Simulation summary

trigonal MnCoGa (space group P3̄m1) by DFT-r2SCAN => misfit strain for the best simple lattice match to Si(001) 10.8 %